DFT results

AlNb4Te4Se4 in F-43m; HSE06; largest unsigned sphere-projected magnetic moment among niobium sites: 0.42 Bohr magnetons
Sr2ScZrO6 in P21/c; HSE06; largest unsigned sphere-projected magnetic moment among oxygen sites: 0.24 Bohr magnetons
Cs2VCl4F2 in C2/m; HSE06; largest unsigned sphere-projected magnetic moment among vanadium sites: 0.75 Bohr magnetons
Rb2WOCl5 in I4mm; HSE06; largest unsigned sphere-projected magnetic moment among tungsten sites: 0.32 Bohr magnetons
Ra2MgPaO6 in Fm-3m; HSE06; largest unsigned sphere-projected magnetic moment among oxygen sites: 0.17 Bohr magnetons
SrBi4Fe5O15 in P1; HSE06; largest unsigned sphere-projected magnetic moment among iron sites: 3.82 Bohr magnetons; largest unsigned sphere-projected magnetic moment among oxygen sites: 0.24 Bohr magnetons
Tl2FeVF6 in I4/mmm; HSE06; largest unsigned sphere-projected magnetic moment among iron sites: 3.46 Bohr magnetons; largest unsigned sphere-projected magnetic moment among vanadium sites: 2.29 Bohr magnetons
ZnNi2AsO6 in P1; HSE06; largest unsigned sphere-projected magnetic moment among nickel sites: 1.68 Bohr magnetons